[B3LYP-D4/C-PCM with 12 explicit outer waters] MoO2(C6H4O2)(OH)(H2O)⁻ (aq), octahedral, singlet, ligand bound by 2 phenolic O; ligand, in any protonation state: catecholate: mean bond length from Mo to the ligand's phenolic O = 2.093 Å, mean bond length from Mo to oxo = 1.719 Å, mean bond length from Mo to hydroxide = 1.898 Å, mean bond length from Mo to water = 2.444 Å, number of hydrogen bonds donated to the outer waters = 3, number of hydrogen bonds accepted from the outer waters = 6